First-principles data

formula & space group & method & volume [Å³/atom] \\
\hline
Co$_5$RhO$_8$ & R-3m, rhombohedral & r2SCAN+U & 9.8 \\
ZnIn$_8$ & I4/mmm, tetragonal & r2SCAN & 25.6 \\
Tl$_3$AlBr$_6$ & Cmc2$_1$, orthorhombic & r2SCAN+rVV10 & 36.6 \\
Sr2CaLaIr & P4/mmm & r2SCAN & 40.5 \\
NbCrGe & P-62m, hexagonal & r2SCAN & 15.5 \\
Rb$_3$Sr$_2$PaO$_6$ & C2/m, monoclinic & r2SCAN & 19.0 \\
K$_2$CaCeO$_4$ & P2/m, monoclinic & r2SCAN & 16.6 \\
ZrNiSi$_2$ & Immm, orthorhombic & r2SCAN & 14.7 \\